First-principles data

[r²SCAN] Sr5Ni2Sn (space group I4/mcm): theoretical bandgap = 0.00 eV
[HSE] K2MgI4 (space group Cmmm, No. 65): theoretical bandgap = 4.23 eV
[r²SCAN+rVV10] CsTaS3 (space group Cmc2_1, No. 36): theoretical bandgap = 0.63 eV
[DD-r²SCANH with spin-orbit coupling] Li2LuScO4 (space group P21/m): theoretical bandgap = 7.26 eV
[r²SCAN+rVV10] Ca2CdSb2 (space group Cmc2_1, No. 36): theoretical bandgap = 0.57 eV
[r²SCAN+U] Na2NiMn4Cl13 (space group P-1, No. 2): theoretical bandgap = 0.23 eV
[HSE] BaBe2P2 (space group P-3m1, No. 164): theoretical bandgap = 0.61 eV
[HSE] NaThReH6 (space group F-43m, No. 216): theoretical bandgap = 3.08 eV
[HSE] KH4F5 (space group I4_1/a, No. 88): theoretical bandgap = 10.03 eV
[HSE] Cs3AgSe2 (space group R-3c): theoretical bandgap = 2.72 eV
[r²SCAN] Ag2NiSnS4 (space group I-42m, No. 121): theoretical bandgap = 0.00 eV
[r²SCAN] Na4SiO4 (space group P-1, No. 2): theoretical bandgap = 3.98 eV